DFT results

At the HSE06 level, Pd₂Se (space group P6₃/mmc) shows an E_f of -0.3 eV atom⁻¹.
At the r2SCAN level, InGa₃As₃Bi (space group R3m) shows a density of 5.976 g/cc, a mean nearest-neighbour distance of 2.537 Å, a lattice parameter a of 4.167 Å, a c lattice constant of 42.00 Å and an avg. NN distance at the Bi site (4 neighbors) of 2.787 Å.
At the PET-OMat-S (machine-learned potential) level, Fe₅BGe₂ (space group I4/mcm) shows an E_f of -0.1 eV atom⁻¹.
At the LDA level, ScBiTe (space group P4/nmm) shows a bulk elastic modulus of 70 GPa.
According to HSE06, RhSi₂ (space group Fm3̄m) has a V/N of 15 A^3/atom.
According to HSE06+D3, LiO2Br (space group P42/ncm) (-1.2% biaxial strain in the (001) plane) has a calculated band-gap energy of 3.1 eV.
According to r²SCAN+rVV10, MgSn₂Br₆ (space group C2/m) has a directionally averaged hole effective mass (harmonic mean) of 1.055 m₀, a Voigt–Reuss–Hill shear modulus of 8.69 GPa, a Young's modulus (Voigt–Reuss–Hill average) of 22.56 GPa and a Poisson's ratio (Voigt–Reuss–Hill average) of 0.298.
According to PBEsol+DMFT, CdZnTiSe₄ (space group I4̄) has a largest paramagnetic-state d-shell local moment at long times of 0.000 μB and a highest instantaneous on-site magnetic moment of the d electrons of 1.478 μB.
According to N12, NaFeClBr₃ (space group P1) (remark: doubtful: it includes the strain energy of another functional's geometry) has an E_f of -0.8 eV atom⁻¹.
At the LDA level, K₂AuAgTe₂ (space group C2/m) shows a V/N of 33 A^3/atom.
According to PET-MAD-S 1.6 (machine-learned potential), Be2Hf (space group P6/mmm) (+2.25% uniaxial strain along [11-20]) has a V/N of 13 A^3/atom.
According to WC, Ba₂PdNiSb₂ (space group P6̄m2) (ε_biax = +2.4% in the (0001) plane) has a calculated band-gap energy of 0.0 eV.
At the HISS level, MnCoPd₂Ni₂ (space group P2/m) (remark: doubtful: the cell isn't fully relaxed) shows a density of states N(E) averaged over approximately EF ± 0.2 eV of 0.312 states/eV per atom, a spin polarisation of the electronic states near the Fermi level of -39.88 % and a largest local magnetic moment (spin contribution) of 4.219 μB.
At the PET-MAD-S 1.6+D3(BJ) (machine-learned potential) level, C₁₄H₁₄N₄O₆ (space group P1̄) (uniaxial [100] strain of +1.5%) shows a lowest optical phonon frequency at Γ (imaginary shown as negative) of 47.83 1/cm.
According to LDA, MnMoO₄ (manganese molybdate) (space group C2/c) (remark: not the ground state) has a largest local magnetic moment (spin contribution) of 4.372 μB.
At the PBEsol level, CsKMoOF₅ (space group Imm2) (ε_biax = +1% in the (010) plane) shows a largest local magnetic moment (spin contribution) of 0.849 μB, an energy difference ΔE with respect to the unstrained lattice of -0.189 meV per atom and a mean in-plane stress (negative in compression) of 0.167 GPa.
According to MS0, Ti₂V₂C₃ (space group R3m) (remark: doubtful: the average over energy may be far from the value at the Fermi level itself, and can even change the other way) has a density of states N(E) averaged over approximately EF ± 0.2 eV of 0.385 states/eV per atom.
According to rSCAN, SrBiFeNbO₆ (space group R3) (ε_biax = -0.75% in the (0001) plane) has a largest local magnetic moment (spin contribution) of 3.636 μB.
According to r²SCAN+D3(BJ), C3S8 (space group P-1) (at 6 GPa) has a longest C–neighbour distance in the first coordination sphere of 1.716 Å and a relative volume change of -19.63 %.
According to MS-B86bl, V₃GaC (space group Pm3̄m) (using the Ti₃GaC cell parameters) has a total magnetic moment per atom of 0.9 μB/atom.
At the r2SCAN level, Y₃GaAl₃P₇ (space group R3m) shows a V/N of 25 A^3/atom.
At the r2SCAN level, TiAl₅TaCr₂ (space group Cm) shows a density of states N(E) averaged over approximately EF ± 0.2 eV of 0.557 states/eV per atom.
At the PBEsol level, Mn4Pt5 (space group I4/mmm) (remark: not the ground state) shows a density of 15.36 g/cc, a mean nearest-neighbour distance of 2.690 Å, a lattice parameter a of 8.292 Å, a c lattice constant of 3.758 Å and an avg. NN distance at the Pt site (8 neighbors) of 2.715 Å.
At the PBEsol level, Ni₃Cu₅ (space group P4mm) (uniaxial [110] strain of +2%) shows a V/N of 11 A^3/atom.